Calculated properties

tetragonal CoNa3O2 (space group P42/mnm) | HSE06 hybrid DFT | magnetic moment: 0.33 μB/atom
Zr2W2C3 (space group R-3m), (11-20) surface, 7.8 Å film | r2SCAN meta-GGA (remark: doubtful: the cells may differ in a second way, such as a distortion that only some of them made, so their differences needn't come from the stated change) | work function: 3.37 eV
(110) tetragonal ordered Ga0.5Al0.5Sb surface (space group I-42d), slab thickness = 13.0 Å | HISS+SOC | theoretical band gap: 1.23 eV
orthorhombic Cd3PbSe3Te (space group Pmm2) | DFT (PBEsol) | theoretical widest gap near the Fermi level: 1.202 eV | theoretical gap between filled and empty levels: 1.202 eV
triclinic Ag2GeHgSe2Te2 (space group P1) | DFT (PBEsol) | theoretical band gap: 0.00 eV
hexagonal Ga4MgYb (space group P-6m2), substitutional Sr on the Yb site, 1-in-6 replacement | r2SCAN+SOC (remark: doubtful) | density of states within about 0.4 eV of the Fermi level: 1.193 states/eV per atom
tetragonal NpOS (space group P4/nmm) | DFT (PBEsol) | lattice constant a: 3.742 Å | lattice constant c: 6.599 Å | density: 10.25 g/cm³ | mean distance to the nearest neighbour: 2.473 Å | shortest distance between two atoms: 2.279 Å [lab value: a = 3.82, c = 6.64 Å (PbFCl type), density = 9.71 g/cm³ (tetragonal)]
spinel zinc gallium oxide, substitutional Na on the Zn site, 1-in-8 replacement | r2SCAN meta-GGA | theoretical widest gap near the Fermi level: 3.292 eV | theoretical gap between filled and empty levels: 0.000 eV
rhombohedral Al3As4In2P (space group R3m) | r2SCAN meta-GGA | theoretical widest gap near the Fermi level: 1.119 eV | theoretical gap between filled and empty levels: 1.119 eV
CaAuSb (space group P63mc) | DFT (PBEsol) | bulk modulus: 65 GPa
(010) monoclinic Au9Sn surface (space group C2/m), slab thickness = 6.2 Å | HSE06 hybrid DFT | theoretical band gap: 0.00 eV
tetragonal Mg2SrY (space group P4/mmm) | DFT-LDA | density of states within about 0.2 eV of the Fermi level: 1.115 states/eV per atom | mean Fermi velocity: 2.578 10⁵ m/s
CuAu-type copper indium disulfide, substitutional Hf on the In site, 1-in-8 replacement | HSE06 hybrid DFT (remark: doubtful: it includes the strain energy of another functional's geometry) | substitution energy: -0.76 eV
tetragonal GaPd2SiSr (space group P4/nmm), substitutional Sb on the Si site, 1-in-8 replacement | r2SCAN meta-GGA | substitution energy: -0.21 eV
(001) thenardite-type cadmium orthosilicate surface, slab thickness = 8.9 Å | MS-B86bl | ionization potential: 6.52 eV
(110) tetragonal Fe2MoPt3 surface (space group P4/mmm), slab thickness = 5.7 Å | DFT-LDA (remark: doubtful: it includes the strain energy of another functional's geometry) | surface energy: 3.14 J/m2
(010) monoclinic Ag5Au7 surface (space group C2/m), slab thickness = 13.0 Å | DFT-LDA | theoretical band gap: 0.00 eV
InGa4As2Sb3 (space group R3m), (11-20) surface, 4.3 Å film | HSE06 hybrid DFT (remark: doubtful: it includes the strain energy of another functional's geometry) | surface energy: 0.41 J/m2
(010) monoclinic Ag2AuF6Ga surface (space group C2/m), slab thickness = 4.3 Å | HSE06 hybrid DFT | electron affinity: 3.83 eV
tetragonal FeIrO4 (space group I41md) | r2SCAN meta-GGA | density of states within about 0.4 eV of the Fermi level: 0.307 states/eV per atom | largest spin moment on one atom: 1.445 μB
orthorhombic BaGa2Se4 (space group Cccm), substitutional I on the Se site (site 1 of 2), 1-in-16 replacement | PBEsol+D3 (remark: doubtful: it includes the strain energy of another functional's geometry) | substitution energy: 0.97 eV
cubic Cu3PS4 (copper(I) tetrathiophosphate) (space group P-43m), neutral S on the Cu site, 32-atom supercell, elemental reference states | HSE06 hybrid DFT (remark: doubtful: it includes the strain energy of another functional's geometry) | formation energy: 3.07 eV
orthorhombic Mg3NiO4 (space group Cmmm) | DFT (PBEsol) | magnetic moment: 0.25 μB/atom
(001) cubic InPd surface (space group P213), slab thickness = 7.8 Å | DFT (PBEsol) | surface energy: 1.05 J/m2